First-principles data

HSE predicts that CoNa₂O₇P₂ (space group C2/c) has a maximum on-site magnetic moment of 2.67 μ_B, a μ_0M_s of 0.00 T and an energy by which FM order is favored over the best competing order of -1 meV per magnetic atom. r2SCAN+rVV10 gives EuLuCuTe3 (space group Cmcm) a maximum on-site magnetic moment of 6.92 μ_B, a μ_0M_s of 0.49 T and an energy by which FM order is favored over the best competing order of 1 meV per magnetic atom. r²SCAN predicts that BGdPd₇ (space group F4̄3m) (remark: the magnetic order is undecided) has a maximum on-site magnetic moment of 7.01 μ_B, a μ_0M_s of 0.60 T, a magnitude of the spin polarization at the Fermi level of 1 % and an energy by which FM order is favored over the best competing order of 1 meV per magnetic atom. GGA-PBE predicts that Gd₂LiO₆Ta (space group P2₁/c) has a maximum on-site magnetic moment of 6.78 μ_B, a μ_0M_s of 0.00 T and an energy by which FM order is favored over the best competing order of -3 meV per magnetic atom.